[HSE06-D3(BJ)//r²SCAN+rVV10] silanol-terminated SiO2(101) in the α-cristobalite structure, αOH = 4.9 OH/nm² (single silanols only), reaction O-WCl4* + H2S → O-WCl3(SH)* + HCl (co-reactant's ligand exchange; following O-H* + WCl5 → O-WCl4* + HCl; the grafted W is bonded to one O and one OH of the surface), 1.63 nm² surface cell (remark: r2SCAN+rVV10 missed its lab check on barriers; the saddle may be that of another motion): activation energy from the adsorbed state = 0.77 eV, energy of the transition state above the separated reactants = -0.20 eV, activation energy of the reverse reaction starting from the adsorbed products = 0.02 eV, maximum uphill energy along the full pathway through desorption, from any state to any later one = 0.87 eV
[rev-vdW-DF2//r²SCAN+rVV10] H-passivated Ge(110), reaction Si2Cl6(g) + H* → SiCl3* + SiHCl3(g) (exchange with a surface group; the two bonds swap partners) at a surface Ge atom, 1.36 nm² surface cell (remark: not checked against measurements): activation energy from the adsorbed state = 2.13 eV, energy of the transition state above the separated reactants = 1.78 eV, activation energy of the reverse reaction starting from the adsorbed products = 2.46 eV, maximum uphill energy along the full pathway through desorption, from any state to any later one = 2.13 eV